Calculated properties

compound	space group	functional	result
AlPdMg	No. 74	r²SCAN	lowest plasmon excitation energy 14.31 eV; hyperbolic bandwidth 0.00 eV
Cr₃B₄	No. 71	r²SCAN	lowest plasmon excitation energy 23.87 eV
C14 YOs2	P63/mmc	r²SCAN	lowest plasmon excitation energy 14.68 eV
AgSbTe2	P4/mmm	r2SCAN+rVV10	lowest plasmon excitation energy 6.04 eV
InCu₂Sc₂	No. 127	r²SCAN	lowest plasmon excitation energy 13.11 eV
RuPtAl2	P4/mmm	r²SCAN	lowest plasmon excitation energy 20.33 eV; hyperbolic bandwidth 0.00 eV
Zn₃Ni₂Ge	No. 227	r²SCAN	lowest plasmon excitation energy 15.94 eV
Rh₃S₈	No. 148	r²SCAN	lowest plasmon excitation energy 21.91 eV; hyperbolic bandwidth 0.01 eV
Pd₂Te	No. 62	r²SCAN	lowest plasmon excitation energy 15.19 eV
Ga₂Ag₂Sr	No. 139	r²SCAN	lowest plasmon excitation energy 8.68 eV
C14 Laves phase Re₂Tm	-	r²SCAN	lowest plasmon excitation energy 17.33 eV
Mn₂SrO₆	No. 162	r2SCAN+U	lowest plasmon excitation energy 5.41 eV
Al₃Ni₄Ta	No. 166	r²SCAN	lowest plasmon excitation energy 17.29 eV; hyperbolic bandwidth 0.00 eV
Pt2Ga3	P-3m1	r²SCAN	lowest plasmon excitation energy 14.43 eV; hyperbolic bandwidth 0.00 eV
Ga₄Co₅Ge	No. 123	r²SCAN	lowest plasmon excitation energy 19.79 eV; hyperbolic bandwidth 0.00 eV
Ru₂LaSi₂	No. 139	r²SCAN	lowest plasmon excitation energy 15.28 eV; hyperbolic bandwidth 0.00 eV